Calculated properties

Task: estimate the PBE+D3(BJ) result for a neutral missing Se atom in hexagonal ordered W0.5Mo0.5SSe (#187) (24-atom supercell).
Answer: average outward displacement of the defect's nearest neighbors -0.050 Å and maximum displacement of a host atom from its unrelaxed position 0.064 Å

Task: estimate the DFT (PBE) result for neutral antisite K on the Tl sublattice in tetragonal KTlI2 (#123) (32-atom supercell).
Answer: average outward displacement of the defect's nearest neighbors 0.015 Å and maximum displacement of a host atom from its unrelaxed position 0.033 Å

Task: estimate the DFT (r2SCAN) result for a neutral Mo vacancy in NbMoC2 (Pmm2) (32-atom cell).
Answer: average outward displacement of the defect's nearest neighbors 0.183 Å and maximum displacement of a host atom from its unrelaxed position 0.213 Å

Q: What does DFT (PBE) give for a neutral missing C atom (site 2 of 2) in trigonal W2C (#162) (27-atom supercell)?
A: The average outward displacement of the defect's nearest neighbors is -0.078 Å and the maximum displacement of a host atom from its unrelaxed position is 0.085 Å.

Q: What does DFT (PBEsol) give for a neutral missing O atom (next to 2 Ge and 2 Mg) in rhombohedral MgGeO3 (#155) (40-atom supercell)?
A: The average outward displacement of the defect's nearest neighbors is -0.004 Å and the maximum displacement of a host atom from its unrelaxed position is 0.190 Å.

Q: What does DFT (PBE) give for a neutral missing O atom (next to 2 Ge and 1 Sn) in orthorhombic ordered Sn0.5Ge0.5O2 (#31) (24-atom supercell)?
A: The average outward displacement of the defect's nearest neighbors is -0.129 Å and the maximum displacement of a host atom from its unrelaxed position is 0.535 Å.

Task: estimate the DFT (PBE) result for a neutral missing N atom (site 1 of 4) in trigonal ordered In0.25Al0.75N (#156) (32-atom supercell).
Answer: average outward displacement of the defect's nearest neighbors 0.012 Å and maximum displacement of a host atom from its unrelaxed position 0.053 Å

Task: estimate the DFT (PBE) result for a neutral Mg vacancy in MgZnSe2 (P63mc) (32-atom cell).
Answer: average outward displacement of the defect's nearest neighbors -0.049 Å and maximum displacement of a host atom from its unrelaxed position 0.069 Å

Q: What does DFT (PBEsol) give for a neutral missing La atom in monoclinic LaTaO4 (#15) (24-atom supercell)?
A: The average outward displacement of the defect's nearest neighbors is 0.156 Å and the maximum displacement of a host atom from its unrelaxed position is 0.276 Å.

Q: What does DFT (PBEsol) give for a neutral missing Pb atom in orthorhombic PbSi3C4 (#25) (32-atom supercell)?
A: The average outward displacement of the defect's nearest neighbors is -0.210 Å and the maximum displacement of a host atom from its unrelaxed position is 0.823 Å.

Q: What does DFT (r2SCAN) give for neutral antisite Al on the Ga sublattice in rhombohedral LuGaAl2O6 (#146) (40-atom supercell)?
A: The average outward displacement of the defect's nearest neighbors is -0.055 Å and the maximum displacement of a host atom from its unrelaxed position is 0.069 Å.

Task: estimate the DFT (PBEsol) result for a neutral Pt vacancy in Pt2Si3 (P63/mmc) (30-atom cell).
Answer: average outward displacement of the defect's nearest neighbors -0.133 Å and maximum displacement of a host atom from its unrelaxed position 0.599 Å

Q: What does DFT (PBE) give for neutral antisite Ga on the In sublattice in trigonal InGaBAs3 (#156) (24-atom supercell)?
A: The average outward displacement of the defect's nearest neighbors is -0.118 Å and the maximum displacement of a host atom from its unrelaxed position is 0.198 Å.

Task: estimate the r²SCAN+D3(BJ) result for a neutral missing S atom (next to 3 W) in hexagonal WVS4 (#187) (24-atom supercell).
Answer: average outward displacement of the defect's nearest neighbors -0.039 Å and maximum displacement of a host atom from its unrelaxed position 0.047 Å

Task: estimate the DFT (r2SCAN) result for a neutral missing Ti atom in cubic TiTaRe2 (#225) (32-atom supercell).
Answer: average outward displacement of the defect's nearest neighbors -0.005 Å and maximum displacement of a host atom from its unrelaxed position 0.029 Å

Q: What does PBE+D3(BJ) give for a neutral W-on-Mo antisite (site 2 of 3) in WMo3S6Se2 (P3m1) (36-atom cell)?
A: The average outward displacement of the defect's nearest neighbors is 0.000 Å and the maximum displacement of a host atom from its unrelaxed position is 0.004 Å.

Task: estimate the DFT (PBEsol) result for neutral antisite Sb on the Ga sublattice (next to 3 As and 1 Sb) in trigonal In2GaAs2Sb (#156) (36-atom supercell).
Answer: average outward displacement of the defect's nearest neighbors 0.223 Å and maximum displacement of a host atom from its unrelaxed position 0.311 Å

Task: estimate the DFT (PBE) result for a neutral W vacancy in WMo3N4 (P-3m1) (32-atom cell).
Answer: average outward displacement of the defect's nearest neighbors 0.002 Å and maximum displacement of a host atom from its unrelaxed position 0.107 Å

Q: What does DFT (r2SCAN) give for neutral antisite In on the Y sublattice in monoclinic ordered YSc1.5In0.5N3 (#12) (24-atom supercell)?
A: The average outward displacement of the defect's nearest neighbors is -0.004 Å and the maximum displacement of a host atom from its unrelaxed position is 0.058 Å.

Task: estimate the DFT (r2SCAN) result for neutral antisite Na on the Lu sublattice in tetragonal LuNaSSe (#109) (32-atom supercell).
Answer: average outward displacement of the defect's nearest neighbors 0.110 Å and maximum displacement of a host atom from its unrelaxed position 0.185 Å

Task: estimate the DFT (r2SCAN) result for a neutral vacancy in diamond (C) (54-atom supercell).
Answer: average outward displacement of the defect's nearest neighbors 0.123 Å and maximum displacement of a host atom from its unrelaxed position 0.123 Å

Q: What does DFT (PBEsol) give for a neutral Te vacancy (next to 3 Hg and 1 Zn) in CdHgZnTe3 (P3m1) (24-atom cell)?
A: The average outward displacement of the defect's nearest neighbors is -0.154 Å and the maximum displacement of a host atom from its unrelaxed position is 1.364 Å.

Task: estimate the DFT (PBE) result for a neutral missing Si atom (next to 3 Co, 1 Ni and 6 Si) in orthorhombic Co3NiSi8 (#47) (24-atom supercell).
Answer: average outward displacement of the defect's nearest neighbors -0.016 Å and maximum displacement of a host atom from its unrelaxed position 0.135 Å

Q: What does DFT-LDA give for a neutral missing B atom in monoclinic WB (#15) (32-atom supercell)?
A: The average outward displacement of the defect's nearest neighbors is -0.032 Å and the maximum displacement of a host atom from its unrelaxed position is 0.038 Å.

Q: What does DFT (PBEsol) give for a neutral missing Al atom in trigonal Ga2AlAs3 (#156) (+3% biaxial strain in the (0001) plane (cubic {111}), 24-atom supercell)?
A: The average outward displacement of the defect's nearest neighbors is -0.134 Å and the maximum displacement of a host atom from its unrelaxed position is 0.313 Å.

Q: What does DFT (PBEsol) give for neutral antisite Ag on the Sn sublattice (site 1 of 2) in monoclinic AgCu3Ni2Sn2 (#6) (32-atom supercell)?
A: The average outward displacement of the defect's nearest neighbors is -0.011 Å and the maximum displacement of a host atom from its unrelaxed position is 0.057 Å.

Task: estimate the DFT (PBEsol) result for a neutral Cd-on-S antisite in CdZnSSe (P3m1) (36-atom cell).
Answer: average outward displacement of the defect's nearest neighbors 0.070 Å and maximum displacement of a host atom from its unrelaxed position 0.509 Å

Q: What does DFT (PBE) give for a neutral missing Al atom in tetragonal AlBN2 (#115) (32-atom supercell)?
A: The average outward displacement of the defect's nearest neighbors is 0.044 Å and the maximum displacement of a host atom from its unrelaxed position is 0.202 Å.

Q: What does DFT (r2SCAN) give for a neutral missing C atom (next to 4 Mo and 2 W) in orthorhombic WMoC (#18) (24-atom supercell)?
A: The average outward displacement of the defect's nearest neighbors is -0.052 Å and the maximum displacement of a host atom from its unrelaxed position is 0.064 Å.

Task: estimate the DFT (PBE) result for a neutral missing Sb atom in orthorhombic ordered In0.5Al0.5As0.5Sb0.5 (#25) (32-atom supercell).
Answer: average outward displacement of the defect's nearest neighbors -0.146 Å and maximum displacement of a host atom from its unrelaxed position 0.645 Å

Q: What does DFT (PBEsol) give for a neutral missing O atom (next to 1 Al and 2 Ga) in monoclinic ordered In0.5GaAl0.5O3 (#8) (30-atom supercell)?
A: The average outward displacement of the defect's nearest neighbors is -0.049 Å and the maximum displacement of a host atom from its unrelaxed position is 0.758 Å.

Task: estimate the DFT (PBE) result for a neutral missing Ga atom (next to 3 La and 6 Mg) in trigonal Mg3La3TlGa2 (#143) (27-atom supercell).
Answer: average outward displacement of the defect's nearest neighbors -0.022 Å and maximum displacement of a host atom from its unrelaxed position 0.059 Å